DFT results

At the r²SCAN level, ScRh2Si [I4/mmm] shows an interband ε2 (0.5 eV) of 13, an interband ε2 (0.75 eV) of 10, an interband ε2 (1 eV) of 11, an interband ε2 (1.25 eV) of 13, an interband ε2 (1.5 eV) of 14 and an interband ε2 (2 eV) of 14. According to r²SCAN, TiAlSi [Cmcm] has an interband ε2 (0.5 eV) of 36, an interband ε2 (0.75 eV) of 23, an interband ε2 (1 eV) of 23, an interband ε2 (1.25 eV) of 25, an interband ε2 (1.5 eV) of 23 and an interband ε2 (2 eV) of 21. According to r²SCAN, LaCoSiN [P4/nmm] has an interband ε2 (0.5 eV) of 7.3, an interband ε2 (0.75 eV) of 13, an interband ε2 (1 eV) of 9.5, an interband ε2 (1.25 eV) of 5.9, an interband ε2 (1.5 eV) of 8.0 and an interband ε2 (2 eV) of 8.5. According to r²SCAN, BaPt2InSn [P4/nmm] has an interband ε2 (3 eV) of 6.7 and an interband ε2 (5 eV) of 6.5. At the r²SCAN level, PdAg4Au4 [I4/mmm] shows an interband ε2 (0.5 eV) of 110, an interband ε2 (0.75 eV) of 54, an interband ε2 (1 eV) of 23, an interband ε2 (1.25 eV) of 11, an interband ε2 (1.5 eV) of 7.5 and an interband ε2 (2 eV) of 7.4. At the r²SCAN level, ScNiRuGa [F-43m] shows an interband ε2 (3 eV) of 17 and an interband ε2 (5 eV) of 15. According to r²SCAN, Zr10MoBi5 [I422] has an interband ε2 (0.5 eV) of 66, an interband ε2 (0.75 eV) of 49, an interband ε2 (1 eV) of 38, an interband ε2 (1.25 eV) of 28, an interband ε2 (1.5 eV) of 23 and an interband ε2 (2 eV) of 19. According to r²SCAN, Ca3YZn4 [P4/mmm] has an interband ε2 (0.5 eV) of 69, an interband ε2 (0.75 eV) of 36, an interband ε2 (1 eV) of 15, an interband ε2 (1.25 eV) of 11, an interband ε2 (1.5 eV) of 9.2 and an interband ε2 (2 eV) of 8.9.